formula & case & method & remark & ZPE(TS) − ZPE(adsorbed state) [eV] & ZPE correction to the transition-state energy (vs. separated reactants) [eV] & ZPE correction to the adsorption energy before reaction [eV] & ZPVE correction to ΔE$_{rxn}$ (product relative to separated reactants) [eV] \\
\hline
dimer-reconstructed Si(100)-(2×1) surface with each dimer atom capped by one Cl & etch step (*Ge)2SiCl2 + HCl(g) → (*Ge)SiCl3 + *GeH (HCl breaking the Si-Ge back bond; once the site has reacted with 1 Cl2; Ge in place of two of the site's Si neighbours), A = 1.18 nm² per surface cell & r2SCAN+rVV10 & includes the strain of a crowded layer & -0.07 & -0.05 & 0.02 & 0.06 \\